| Crystal | Symmetry | System | Theory | Remark | Result |
|---|---|---|---|---|---|
| Y4IrAg3 | P4/mmm | - | DFT (PBEsol) | - | average volume per atom 22.0 Å^3/atom |
| Ba4BiSe2 | I41/amd | neutral Bi self-interstitial (Bi_i), 28-atom cell | r2SCAN meta-GGA | - | maximum host-atom displacement Δr_max 3.629 Å |
| ordered Sn1.5Ge0.5O3 | R3 | - | rev-vdW-DF2 | - | median of the energy distribution of optical transitions 6.065 eV; E_mix (ref. Sn2O3 and Ge2O3, both R-3) 39.42 meV/atom |
| Pd2Pt3Te | C2/m | - | HSE06 hybrid DFT | - | heat of formation -0.21 eV atom⁻¹ |
| CrTiWN3 | P3m1 | - | r2SCAN meta-GGA | - | electronic density of states near the Fermi level (within about 0.4 eV) 0.502 states/eV per atom |
| AuAgIn4 | P4/mmm | - | r2SCAN+SOC | - | average volume per atom 23.7 Å^3/atom |
| V2Mo2Al3 | R-3m | (0001) surface, 12.3 Å film | PET-OMAD-S (machine-learned potential) | - | specific surface energy 2.02 J m⁻² |
| CuH6N2Br | C2/c | Te substituting for Br, 25% Te | DD-r2SCANH | - | theoretical maximum bandgap in the neighbourhood of the Fermi energy 2.127 eV; theoretical E_LUMO − E_HOMO 1.753 eV; total magnetic moment per cell 1 μB; highest spin magnetic moment among all atomic sites 0.262 μB |
| Li10CuAgO8 | C2/m | - | SevenNet-l3i5+D3(BJ) (machine-learned potential) | - | average volume per atom 9.8 Å^3/atom |
| cadmium titanium oxide (CdTiO3) | Pmc21 | neutral O vacancy defect (Vac_O) (site 3 of 4), 40-atom cell, from the pure elements | DFT-LDA | doubtful: it includes the strain energy of another functional's geometry | formation enthalpy 4.79 eV |
| TiAlN2 | R-3m | (11-20) surface, 7.2 Å film | DFT (PBEsol) | - | workfunction 3.78 eV |
| CaYSe2F | P4/nmm | (100) surface plane, 7.9 Å film | PET-MAD-S 1.6 (machine-learned potential) | - | specific surface energy 0.72 J m⁻² |
| EuHg | Pm-3m | (110) surface plane, 8.1 Å film | r2SCAN meta-GGA | doubtful | electronic density of states near the Fermi level (within about 0.2 eV) 1.067 states/eV per atom |
| Sc2NbSi2 | P4/mbm | Hf substituting for Nb, 1 in 6 | DFT-LDA | - | electronic density of states near the Fermi level (within about 0.4 eV) 0.859 states/eV per atom |
| CsCl-type VRu | - | substitutional Re on the vanadium site (Re_V), 1 in 16 | HSE06 hybrid DFT | - | energy of substitution -0.41 eV |
| Li2US3 | C2/m | neutral Li vacancy defect (Vac_Li) (site 3 of 3), 36-atom cell | DFT (PBEsol) | - | average outward relaxation of the first-neighbor shell around the defect 0.061 Å; maximum host-atom displacement Δr_max 0.079 Å |